With LDA, we obtain for Cd₂Ga₈P₈SeS in Pm (remark: doubtful: it includes the strain energy of another functional's geometry) an enthalpy of mixing ΔH_mix from the R3m end members CdGa₄P₄S and CdGa₄P₄Se of 0.153 meV per atom.